Formula & Symmetry & System & Functional & E_strain [meV per atom] & ⟨σ∥⟩ (tension positive) [GPa] \\
\hline
NaCuHgSnSe4 & I-4 & biaxial ε∥ = -2.4%, (110) plane & SevenNet-0 (machine-learned potential) & 4.816 & -1.101 \\
MgRh5 & R32 & (0001) plane strained biaxially by +2.4%, remaining dimensions unchanged & PET-OMat-S (machine-learned potential) & 21.84 & 9.244 \\